Calculated properties

Li3Fe3PdO8 in R-3m, +1.6% biaxial strain in the (0001) plane | r2SCAN | maximum local spin moment: 4.120 μB | E(ε) − E(0): 4.789 meV per atom | direction-averaged in-plane stress σ<sub>ip</sub> (positive for tension): 5.116 GPa
BaK2S2 in P-3m1 | PET-OMAD-S+D3(BJ) (machine-learned potential) | minimum optical phonon frequency ω<sub>min</sub> at the Γ point (imaginary modes negative): 88.93 cm^-1